{"compound": "exchange reaction NbI5(g) + SiCl4(g) → NbClI4(g) + SiCl3I(g)", "method": "transition-state theory with Eckart tunneling on ωB97M-V//ωB97X-D3(BJ)", "remark": "not checked against measurements", "log10 of the high-pressure-limit rate constant (cm³ molecule⁻¹ s⁻¹) at 100 °C": -29.7, "log10 of the high-pressure-limit rate constant (cm³ molecule⁻¹ s⁻¹) at 200 °C": -26.7, "log10 of the high-pressure-limit rate constant (cm³ molecule⁻¹ s⁻¹) at 300 °C": -24.8, "log10 of the high-pressure-limit rate constant (cm³ molecule⁻¹ s⁻¹) at 400 °C": -23.4}
{"compound": "gas-phase ligand exchange MoHCp(CO)3 + SiH2Cl2 → MoCpCl(CO)3 + SiH3Cl", "method": "transition-state theory with Eckart tunneling on PBE0-D3(BJ)//ωB97X-D3(BJ)", "remark": "not checked against measurements; part of the path wasn't followed, so the barrier may be higher", "log10 of the high-pressure-limit rate constant (cm³ molecule⁻¹ s⁻¹) at 100 °C": -37.2, "log10 of the high-pressure-limit rate constant (cm³ molecule⁻¹ s⁻¹) at 200 °C": -32.5, "log10 of the high-pressure-limit rate constant (cm³ molecule⁻¹ s⁻¹) at 300 °C": -29.4, "log10 of the high-pressure-limit rate constant (cm³ molecule⁻¹ s⁻¹) at 400 °C": -27.3}
{"compound": "gas-phase NH3 activation by CoH(PF3)3 through oxidative addition to yield CoH2(NH2)(PF3)3", "method": "transition-state theory with Eckart tunneling on ωB97M-V//ωB97X-D3(BJ)", "remark": "this method missed its lab check on rates; a lower saddle may exist; needs a change of spin, so may be far slower; may be far slower at low pressure; the pair may be trapped as a complex; a path in another spin may be far faster", "log10 of the rate constant in cm³ molecule⁻¹ s⁻¹ (100 °C, quintet path, high-pressure limit)": -61.3, "log10 of the rate constant in cm³ molecule⁻¹ s⁻¹ (200 °C, quintet path, high-pressure limit)": -50.9, "log10 of the rate constant in cm³ molecule⁻¹ s⁻¹ (300 °C, quintet path, high-pressure limit)": -44.1, "log10 of the rate constant in cm³ molecule⁻¹ s⁻¹ (400 °C, quintet path, high-pressure limit)": -39.3}
{"compound": "gas-phase silylation TaH3Cp2 + SiH4 → TaH3(SiH3)Cp + CpH", "method": "transition-state theory with Eckart tunneling on PW6B95-D3(BJ)//ωB97X-D3(BJ)", "remark": "not checked against measurements", "log10 of the high-pressure-limit rate constant (cm³ molecule⁻¹ s⁻¹) at 100 °C": -43.8, "log10 of the high-pressure-limit rate constant (cm³ molecule⁻¹ s⁻¹) at 200 °C": -35.9, "log10 of the high-pressure-limit rate constant (cm³ molecule⁻¹ s⁻¹) at 300 °C": -31.4, "log10 of the high-pressure-limit rate constant (cm³ molecule⁻¹ s⁻¹) at 400 °C": -28.6}
{"compound": "gas-phase GeH4 activation by RhCl3 through oxidative addition to yield RhH(GeH3)Cl3", "method": "transition-state theory with Eckart tunneling on r2SCAN-D4//ωB97X-D3(BJ)", "remark": "the same calculation in ωB97M-V missed its lab check on rates; a ground state's spin is unsure; part of the path wasn't followed, so the barrier may be higher; overstated, as the saddle lies below the reactants; may be far slower at low pressure", "log10 of the high-pressure-limit rate constant (cm³ molecule⁻¹ s⁻¹) at 100 °C": -9.5, "log10 of the high-pressure-limit rate constant (cm³ molecule⁻¹ s⁻¹) at 200 °C": -9.5, "log10 of the high-pressure-limit rate constant (cm³ molecule⁻¹ s⁻¹) at 300 °C": -9.7, "log10 of the high-pressure-limit rate constant (cm³ molecule⁻¹ s⁻¹) at 400 °C": -10.0}
{"compound": "gas-phase silyl group transfer between MoO2I2 and Si2Cl6 producing MoO2(SiCl3)I and SiCl3I", "method": "transition-state theory with Eckart tunneling on ωB97M-V//ωB97X-D3(BJ)", "remark": "not checked against measurements; a lower saddle may exist", "log10 of the high-pressure-limit rate constant (cm³ molecule⁻¹ s⁻¹) at 100 °C": -49.7, "log10 of the high-pressure-limit rate constant (cm³ molecule⁻¹ s⁻¹) at 200 °C": -42.6, "log10 of the high-pressure-limit rate constant (cm³ molecule⁻¹ s⁻¹) at 300 °C": -38.0, "log10 of the high-pressure-limit rate constant (cm³ molecule⁻¹ s⁻¹) at 400 °C": -34.7}
{"compound": "gas-phase formation of Ru(CH3O)F4 and HF from RuF5 and CH3OH by protonolysis", "method": "transition-state theory with Eckart tunneling on PW6B95-D3(BJ)//ωB97X-D3(BJ)", "remark": "the same calculation in ωB97M-V missed its lab check on rates; in ωB97M-V at 300 °C it's limited by collisions, so only an upper bound; overstated, as the saddle lies below the reactants", "log10 of the high-pressure-limit rate constant (cm³ molecule⁻¹ s⁻¹) at 100 °C": -9.4, "log10 of the high-pressure-limit rate constant (cm³ molecule⁻¹ s⁻¹) at 200 °C": -9.3, "log10 of the high-pressure-limit rate constant (cm³ molecule⁻¹ s⁻¹) at 300 °C": -9.3, "log10 of the high-pressure-limit rate constant (cm³ molecule⁻¹ s⁻¹) at 400 °C": -9.3}
{"compound": "gas-phase ligand exchange Ga(CH3)3 + Si(CH3)3(N(CH3)2) → Ga(N(CH3)2)(CH3)2 + Si(CH3)4", "method": "transition-state theory with Eckart tunneling on r2SCAN-D4//ωB97X-D3(BJ)", "remark": "not checked against measurements", "log10 of the high-pressure-limit rate constant (cm³ molecule⁻¹ s⁻¹) at 100 °C": -32.9, "log10 of the high-pressure-limit rate constant (cm³ molecule⁻¹ s⁻¹) at 200 °C": -29.6, "log10 of the high-pressure-limit rate constant (cm³ molecule⁻¹ s⁻¹) at 300 °C": -27.4, "log10 of the high-pressure-limit rate constant (cm³ molecule⁻¹ s⁻¹) at 400 °C": -25.8}
{"compound": "gas-phase protolysis Ti(N(CH3)2)3Cp + N2H4 → Ti(N(CH3)2)2(NH2NH)Cp + HN(CH3)2", "method": "transition-state theory with Eckart tunneling on r2SCAN-D4//ωB97X-D3(BJ)", "remark": "the same calculation in ωB97M-V missed its lab check on rates", "log10 of the high-pressure-limit rate constant (cm³ molecule⁻¹ s⁻¹) at 100 °C": -24.7, "log10 of the high-pressure-limit rate constant (cm³ molecule⁻¹ s⁻¹) at 200 °C": -23.0, "log10 of the high-pressure-limit rate constant (cm³ molecule⁻¹ s⁻¹) at 300 °C": -21.8, "log10 of the high-pressure-limit rate constant (cm³ molecule⁻¹ s⁻¹) at 400 °C": -21.0}
{"compound": "gas-phase silyl group transfer between WOF4 and SiHCl3 producing WO(SiCl3)F3 and HF", "method": "transition-state theory with Eckart tunneling on ωB97M-V//ωB97X-D3(BJ) (ωB97X-V for some structures)", "remark": "not checked against measurements", "log10 of the high-pressure-limit rate constant (cm³ molecule⁻¹ s⁻¹) at 100 °C": -43.8, "log10 of the high-pressure-limit rate constant (cm³ molecule⁻¹ s⁻¹) at 200 °C": -37.7, "log10 of the high-pressure-limit rate constant (cm³ molecule⁻¹ s⁻¹) at 300 °C": -33.7, "log10 of the high-pressure-limit rate constant (cm³ molecule⁻¹ s⁻¹) at 400 °C": -30.8}
{"compound": "the gas-phase abstraction W((CH3)3CN)2(N(CH3)2)2 + H → W((CH3)3CN)2(CH3NCH2)(N(CH3)2) + H2", "method": "transition-state theory with Eckart tunneling on r2SCAN-D4//ωB97X-D3(BJ)", "remark": "not checked against measurements", "log10 of the high-pressure-limit rate constant (cm³ molecule⁻¹ s⁻¹) at 100 °C": -8.9, "log10 of the high-pressure-limit rate constant (cm³ molecule⁻¹ s⁻¹) at 200 °C": -9.1, "log10 of the high-pressure-limit rate constant (cm³ molecule⁻¹ s⁻¹) at 300 °C": -9.2, "log10 of the high-pressure-limit rate constant (cm³ molecule⁻¹ s⁻¹) at 400 °C": -9.3}
{"compound": "exchange reaction SiF3CH3(g) + Al(CH3)3(g) → SiF2(CH3)2(g) + Al(CH3)2F(g)", "method": "transition-state theory with Eckart tunneling on r2SCAN-D4//ωB97X-D3(BJ)", "remark": "not checked against measurements", "log10 of the high-pressure-limit rate constant (cm³ molecule⁻¹ s⁻¹) at 100 °C": -21.7, "log10 of the high-pressure-limit rate constant (cm³ molecule⁻¹ s⁻¹) at 200 °C": -20.3, "log10 of the high-pressure-limit rate constant (cm³ molecule⁻¹ s⁻¹) at 300 °C": -19.4, "log10 of the high-pressure-limit rate constant (cm³ molecule⁻¹ s⁻¹) at 400 °C": -18.7}
{"compound": "the gas-phase protolysis Nb(OH)2Cl3 + H2O → Nb(OH)3Cl2 + HCl", "method": "transition-state theory with Eckart tunneling on PBE0-D3(BJ)//ωB97X-D3(BJ)", "remark": "the same calculation in ωB97M-V missed its lab check on rates", "log10 of the high-pressure-limit rate constant (cm³ molecule⁻¹ s⁻¹) at 100 °C": -14.4, "log10 of the high-pressure-limit rate constant (cm³ molecule⁻¹ s⁻¹) at 200 °C": -14.1, "log10 of the high-pressure-limit rate constant (cm³ molecule⁻¹ s⁻¹) at 300 °C": -13.9, "log10 of the high-pressure-limit rate constant (cm³ molecule⁻¹ s⁻¹) at 400 °C": -13.7}
{"compound": "gas-phase formation of Mo(CH3CH2O)F5 and HF from MoF6 and CH3CH2OH by protonolysis", "method": "transition-state theory with Eckart tunneling on ωB97M-V//ωB97X-D3(BJ)", "remark": "this method missed its lab check on rates", "log10 of the high-pressure-limit rate constant (cm³ molecule⁻¹ s⁻¹) at 100 °C": -20.5, "log10 of the high-pressure-limit rate constant (cm³ molecule⁻¹ s⁻¹) at 200 °C": -19.3, "log10 of the high-pressure-limit rate constant (cm³ molecule⁻¹ s⁻¹) at 300 °C": -18.5, "log10 of the high-pressure-limit rate constant (cm³ molecule⁻¹ s⁻¹) at 400 °C": -17.9}
{"compound": "gas-phase CH3OH activation by IrCl3 through oxidative addition to yield IrH(CH3O)Cl3", "method": "transition-state theory with Eckart tunneling on ωB97M-V//ωB97X-D3(BJ)", "remark": "this method missed its lab check on rates; may be far slower at low pressure; the pair may be trapped as a complex; strong spin-orbit coupling is left out", "log10 of the high-pressure-limit rate constant (cm³ molecule⁻¹ s⁻¹) at 100 °C": -22.6, "log10 of the high-pressure-limit rate constant (cm³ molecule⁻¹ s⁻¹) at 200 °C": -21.0, "log10 of the high-pressure-limit rate constant (cm³ molecule⁻¹ s⁻¹) at 300 °C": -19.8, "log10 of the high-pressure-limit rate constant (cm³ molecule⁻¹ s⁻¹) at 400 °C": -18.9}
{"compound": "gas-phase formation of SiCl3OCH2CH3 and H2 from SiHCl3 and CH3CH2OH by protonolysis", "method": "transition-state theory with Eckart tunneling on r2SCAN-D4//ωB97X-D3(BJ)", "remark": "the same calculation in ωB97M-V missed its lab check on rates", "log10 of the high-pressure-limit rate constant (cm³ molecule⁻¹ s⁻¹) at 100 °C": -28.2, "log10 of the high-pressure-limit rate constant (cm³ molecule⁻¹ s⁻¹) at 200 °C": -25.5, "log10 of the high-pressure-limit rate constant (cm³ molecule⁻¹ s⁻¹) at 300 °C": -23.7, "log10 of the high-pressure-limit rate constant (cm³ molecule⁻¹ s⁻¹) at 400 °C": -22.4}